{"formula": "In6CuNi2Pd", "sg": "Pm", "xc": "SG4", "N(E) within ~0.2 eV of EF [states/eV per atom]": 0.263}
{"formula": "PtPdSi2", "sg": "P4mm", "case": "uniaxially strained by -0.5% along [100]", "xc": "SOGGA", "N(E) within ~0.2 eV of EF [states/eV per atom]": 0.186, "Fermi velocity averaged over the Fermi surface [10⁵ m/s]": 7.362, "energy relative to the unstrained structure [meV/atom]": 0.128, "uniaxial stress σ (positive in tension) [GPa]": -0.530}
{"formula": "Al8Nb", "sg": "I4/mmm", "xc": "HSE06", "N(E) within ~0.2 eV of EF [states/eV per atom]": 0.460}
{"formula": "In2Co2Y3La", "sg": "Cm", "case": "(001) in-plane biaxial strain of +2%", "xc": "WC", "N(E) within ~0.2 eV of EF [states/eV per atom]": 0.707}